DFT results

Q: What does DFT-r2SCAN give for YV6Sn6 in P6/mmm?
A: The bulk modulus B0 is 129 GPa.

Q: What does DFT-r2SCAN give for Mg3Au2Ga in P4/mmm?
A: The imaginary part of the interband dielectric function at 0.5 eV is 99, the imaginary part of the interband dielectric function at 0.75 eV is 52, the imaginary part of the interband dielectric function at 1 eV is 57, the imaginary part of the interband dielectric function at 1.25 eV is 35, the imaginary part of the interband dielectric function at 1.5 eV is 20 and the imaginary part of the interband dielectric function at 2 eV is 7.6.

Q: What does DFT-r2SCAN give for Sc2IrPt3Sn4 in P-4m2?
A: The DOS at EF is 0.56 per eV per atom.

Task: estimate the r2SCAN+rVV10 result for C₁₄H₁₀FNO₂ in P2₁.
Answer: E_form -0.16 eV per atom

Task: estimate the DFT-r2SCAN result for Fe₂CoPdPt₄ in P4mm.
Answer: Bader partial charge averaged over Fe sites 0.80 e, Bader partial charge averaged over Co sites 0.61 e, Bader partial charge averaged over Pd sites 0.07 e and Bader partial charge averaged over Pt sites -0.57 e

Task: estimate the r2SCAN+U result for Li5Cr3(PO4)4 in P1.
Answer: calculated bandgap 1.98 eV

Q: What does DFT-r2SCAN give for BaSrSn₄ in P2/m?
A: The absorptance averaged over the solar spectrum in the opaque limit is 53 %, the fraction of daylight transmitted by a 10-nm-thick film is 19 %, the bandwidth of hyperbolic dispersion is 0.00 eV and the mean ε2 over 800–2500 nm (interband only, no Drude term) is 11.

Task: estimate the DFT-r2SCAN result for the 193Ir Mössbauer spectrum of Mg8Ir2Zn in C2/m.
Answer: iridium isomer shift referenced to metallic iridium 0.48 mm/s

Task: estimate the DFT-r2SCAN result for CuV₃O₈ in P-1.
Answer: effective DOS Nv (T = 300 K) 1.3e+20 per cm³, valence-band separation Ev1 − Ev2 within the VBM spin channel 1.07 eV and separation of the valence-band edges of the two spin channels 0.88 eV

Task: estimate the DFT-r2SCAN result for W₂AlSi in P4mm.
Answer: E_form -0.16 eV per atom

Task: estimate the r2SCAN+rVV10 result for Ba₄Rh₂AgZn in P-6m2.
Answer: Zn 3d orbital occupancy per atom 10 and EF-referenced center of mass of the occupied Zn 3d partial DOS -7.26 eV

Q: What does DFT-r2SCAN give for La4Zr3O12 in P-1?
A: The inverse volume compressibility is 144 GPa.

Q: What does DFT-r2SCAN give for Nb2Ru5GaB2 in P4/mbm?
A: The free-carrier plasma energy without interband screening is 3.60 eV, the lowest principal unscreened plasma frequency is 1.97 eV, the energy of the lowest plasmon mode is 14.72 eV, the absorptance averaged over the solar spectrum in the opaque limit is 46 %, the fraction of daylight transmitted by a 10-nm-thick film is 15 % and the bandwidth of hyperbolic dispersion is 0.05 eV.

Q: What does DFT-r2SCAN give for ScZr₅C₆ in C2/m?
A: The stiffness matrix element C46 is 6.8 GPa.

Q: What does DFT-r2SCAN give for TaNiP8 in P-31c?
A: The free-carrier plasma energy without interband screening is 2.94 eV, the absorptance averaged over the solar spectrum in the opaque limit is 45 %, the fraction of daylight transmitted by a 10-nm-thick film is 24 %, the bandwidth of hyperbolic dispersion is 0.00 eV and the mean ε2 over 800–2500 nm (interband only, no Drude term) is 40.

Q: What does DFT-r2SCAN give for Mo3Al2Si4 in C2?
A: The DOS at EF is 0.49 per eV per atom.